Simulation summary

In experiments on ZnI2 (P-3m1), the formation enthalpy is -0.719 eV/atom (CdI2 type). At the r²SCAN+rVV10 level, zinc iodide (#164) shows a heat of formation of -0.6 eV per atom.